Simulation summary

Mg3ZnSe4 (Pmn21), neutral Zn vacancy by r2SCAN → vacancy-induced change in total magnetic moment 0.00 μB